| compound | system | functional | remark | result |
|---|---|---|---|---|
| (101) surface of α-cristobalite SiO2 with 4.9 Q³ silanols/nm² | band of the skeletal bend at CH bonded to two C and Mg (the lower in wavenumber of 2 such; 2 modes per cell) at the reacting site after the step O-SiMe3* + MgCp2 → O-Mg(C5H5)* + Si(C5H5)Me3 (earlier: SiMe3(NMe2) binds at O-H and loses NMe2 as HNMe2), cell area 1.6 nm² | PBEsol | such values missed their lab check in r2SCAN+rVV10; the product may have lower forms | intensity-weighted centroid of the harmonic frequencies 629 1/cm |
| hydroxylated monoclinic ZrO2(-111), with 4.5 bridging OH per nm² | band of the O-H stretch of OH bonded to Hf and two Zr (one mode per cell) at the reacting site before the step O-H* + O-HfCl3* → (O)2HfCl2* + HCl (earlier: HfCl4 binds at O-H and loses Cl as HCl), 1.3 nm² cell | PBEsol | such values missed their lab check in r2SCAN+rVV10 | harmonic vibrational wavenumber ν̃ 3617 1/cm |
| β-silicon nitride | pair made of a Mg dopant on a Si site and a Ge dopant on a Si site, charge -1, Cs symmetry, local vibrational mode: the highest of 2, mostly of atoms other than the defect's Mg | RPBE at r2SCAN's lattice | - | ω_harm 1204 1/cm |
| adsorbate-free Ru(0001) | band of the skeletal bend at CH bonded to two C and Ru (the 3rd highest in wavenumber of 3 such; 3 modes per cell) at the reacting site after the step RuCp2 → Ru(C5H5)* + C5H5*, cell area 1.0 nm² | rev-vdW-DF2 | such values missed their lab check in r2SCAN+rVV10; the product may have lower forms | intensity-weighted centroid of the harmonic frequencies 563 1/cm |